First-principles data

r²SCAN run on RuPdAl2 (Fm-3m) finished: L* = 73, a* (CIELAB colour) = 5, CIELAB b* = 3, metric chroma C*_ab = 6
HSE run on BiTl₂RbBr₆ (#146) finished: calculated energy gap = 3.94 eV